Task: estimate the r2SCAN meta-GGA result for Mn2ScB6 (Immm, No. 71) (on the lattice of YMn2B6).
Answer: mean distance to the nearest neighbour 1.914 Å and mean distance from the Sc site to its 26 nearest neighbours 3.003 Å